First-principles data

Formula  Space group  Case  Functional  Remark  Result  experiment
wurtzite ZnSe  P63mc  -  DFT (PBEsol)  -  theoretical smallest direct gap 1.298 eV  band gap 2.8 eV (wurtzite)
orthorhombic AlMnVB₂ (010) surface  Amm2, No. 38  t_film = 5.8 Å  DFT (PBEsol)  doubtful  work function 4.5 eV  -
α-HAlO₂ (010) surface  -  t_film = 4.3 Å  DFT (PBE)  doubtful: it includes the strain energy of another functional's geometry  surface energy 1.5 J/m²  HAlO2 (boehmite, Cmcm): mean surface energy 0.5 J/m²
hcp Ru (101̄0) surface  -  t_film = 14.1 Å  PW91  -  work function 4.9 eV  work function 4.6 eV (single crystal, (10-10) face, recommended from several methods)